Computed values

hydroxylated monoclinic HfO2(001), with 7.6 bridging OH per nm², C atom (bonded to 2 H, O and C) of intact adsorbed EtOH, coverage 0.95 per nm² by PBEsol ΔSCF on r2SCAN+rVV10 geometries (remark: not checked against measurements) → core-level C 1s binding-energy shift (relative to C bonded to 2 H, O and C in gaseous EtOH) -0.32 eV
bare monoclinic ZrO2(-111), C atom (in C2H6ClSi; bonded to 3 H and Si; one of 2 alike) of reacted SiMe2Cl2 (split into C2H6ClSi (on O and Zr) and Cl (on Zr)), coverage 0.75 per nm² by PBEsol ΔSCF on r2SCAN+rVV10 geometries (remark: not checked against measurements; other products may be lower) → core-level C 1s binding-energy shift (relative to C bonded to 3 H and Si in gaseous SiMe2Cl2) -0.94 eV
β-Si3N4(0001) slab terminated by 6.0 NH2 and 6.0 NH per square nanometer of surface, C atom (in C3H12HfN3; bonded to 3 H and N) of the adsorbed product of the step N-Hf(NH2)(NEtMe)2* + NH3 → N-Hf(NH2)2(NEtMe)* + HNEtMe (earlier: Hf(NEtMe)4 binds at N-H and loses NEtMe as HNEtMe, then NH3 replaces the grafted group's NEtMe with NH2, releasing HNEtMe), θ = 0.67 nm⁻² by r2SCAN ΔSCF on r2SCAN+rVV10 geometries (remark: not checked against measurements; the product may have lower forms) → core-level C 1s binding-energy shift (relative to C bonded to 3 H and N in gaseous Hf(NEtMe)4, a mean over 4 such atoms) -1.32 eV, initial-state part of the C 1s shift (relative to C bonded to 3 H and N in gaseous Hf(NEtMe)4, a mean over 4 such atoms) -0.62 eV, final-state (screening) part of the C 1s shift (relative to C bonded to 3 H and N in gaseous Hf(NEtMe)4, a mean over 4 such atoms) -0.70 eV
α-cristobalite SiO2(101) surface with 4.9 single silanol groups per nm², C atom (in C4H11GaN2; bonded to 2 H and N) of the adsorbed product of the step O-Ga(NMe2)2* + H → O-Ga(NMe2)(NMeCH2)* + H2 (earlier: Ga(NMe2)3 monomer binds at O-H and loses NMe2 as HNMe2), θ = 0.61 nm⁻² by PBEsol ΔSCF on r2SCAN+rVV10 geometries (remark: not checked against measurements; the product may have lower forms) → core-level C 1s binding-energy shift (relative to C bonded to 3 H and N in gaseous Ga(NMe2)3) -0.74 eV
hydroxylated α-Al2O3(0001), with 15.3 bridging OH per nm², C atom (bonded to 2 H, O and C; one of 5 alike) of intact adsorbed Nb(OEt)5, coverage 0.73 per nm² by HSE06 ΔSCF on r2SCAN+rVV10 geometries (remark: not checked against measurements) → core-level C 1s binding-energy shift (relative to C bonded to 2 H, O and C in gaseous Nb(OEt)5) -0.86 eV
Ru(0001) (clean surface), C atom (bonded to 3 C and Hf) of intact adsorbed Hf(MeCp)2Me(OMe), θ = 0.63 nm⁻² by PBEsol ΔSCF on r2SCAN+rVV10 geometries (remark: not checked against measurements; partly dissociated, with a bond stretched by over 18%; at best metastable, as a reacted form is lower) → core-level C 1s binding-energy shift (relative to C bonded to 3 C and Hf in gaseous Hf(MeCp)2Me(OMe), after adding the adsorbate-free surface's work function) -0.07 eV
clean wurtzite ZnO(10-10), C atom (in C5HF6O2; bonded to H and 2 C) of reacted hexafluoroacetylacetone (enol) (split into C5HF6O2 (on Zn) and H (on O)), θ = 0.75 nm⁻² by r2SCAN ΔSCF on r2SCAN+rVV10 geometries (remark: not checked against measurements; other products may be lower) → core-level C 1s binding-energy shift (relative to C bonded to H and 2 C in gaseous Hhfac) -1.88 eV, initial-state part of the C 1s shift (relative to C bonded to H and 2 C in gaseous Hhfac) -0.57 eV, final-state (screening) part of the C 1s shift (relative to C bonded to H and 2 C in gaseous Hhfac) -1.31 eV